{"compound": "B2NNi2Sr", "space_group": "I4/mmm", "method": "GGA-PBEsol", "incompressibility [GPa]": 163}
{"compound": "Ba2O6PdZr", "space_group": "Fm-3m", "method": "GGA-PBEsol", "incompressibility [GPa]": 167}
{"compound": "NiSi", "space_group": "Fm-3m", "method": "HSE", "remark": "doubtful: it includes the strain energy of another functional's geometry", "ΔEf [eV per atom]": 0.07, "experimental value": "NiSi (Pnma): formation enthalpy -89.6 kJ/mol (298 K)"}
{"compound": "TaNi6Ga", "space_group": "P-6m2", "method": "WC", "density of electronic states g(E) within roughly 0.2 eV on either side of the Fermi level [states/eV per atom]": 0.445}
{"compound": "Ni4Ag4Ge", "space_group": "I4/mmm", "method": "GGA-PBEsol", "single-crystal elastic constant C13 [GPa]": 137.3, "single-crystal elastic constant C33 [GPa]": 190.7, "single-crystal elastic constant C44 [GPa]": 59.77, "maximum local spin moment [μ_B]": 0.062, "isotropic Poisson ratio (VRH)": 0.373, "polycrystalline longitudinal sound velocity [km s⁻¹]": 4.550}
{"compound": "Ca2H2O2ClBr", "space_group": "P3m1", "method": "r²SCAN", "lowest q = 0 optical phonon frequency ν_opt (minus sign if imaginary) [cm^-1]": 61.52}
{"compound": "AlGa3Hg2Se4", "space_group": "Cm", "method": "GGA-PBEsol", "ΔEf [eV per atom]": -0.42}
{"compound": "Al5InN6", "space_group": "P31m", "method": "GGA-PBEsol", "incompressibility [GPa]": 190}
{"compound": "AgHg2ScSe4", "space_group": "I-42m", "system": "on the lattice of AgHg2AlSe4", "method": "LDA", "remark": "without LO-TO splitting", "highest Γ-point phonon frequency [cm^-1]": 304}
{"compound": "CMo2Rh", "space_group": "P63/mmc", "method": "GGA-PBEsol", "density of electronic states g(E) within roughly 0.2 eV on either side of the Fermi level [states/eV per atom]": 0.725, "VRH shear modulus G [GPa]": 118.7, "Young's modulus (Voigt–Reuss–Hill average) [GPa]": 311.9, "single-crystal elastic constant C11 [GPa]": 438.3, "single-crystal elastic constant C12 [GPa]": 163.7, "single-crystal elastic constant C13 [GPa]": 212.3}
{"compound": "Na2AsH", "space_group": "I4mm", "method": "GGA-PBEsol", "volume [Å3/atom]": 21.5}
{"compound": "Ga3AlSbAs3", "space_group": "Pmm2", "method": "GGA-PBEsol", "lowest q = 0 optical phonon frequency ν_opt (minus sign if imaginary) [cm^-1]": 53.93}